{"formula": "ZnInAsS", "sg": "R3m, #160", "xc": "r2SCAN+rVV10", "shear modulus [GPa]": 29, "Young's modulus [GPa]": 75}
{"formula": "LaZn2PN4", "sg": "I-42m, #121", "xc": "r2SCAN+rVV10", "shear modulus [GPa]": 82, "Young's modulus [GPa]": 213}
{"formula": "CaPtSb", "sg": "Pnma, #62", "xc": "r2SCAN+rVV10", "shear modulus [GPa]": 41.9, "Young's modulus [GPa]": 110}
{"formula": "Mn3Si2Se6", "sg": "P-31c, #163", "xc": "r2SCAN+rVV10", "shear modulus [GPa]": 30, "Young's modulus [GPa]": 75}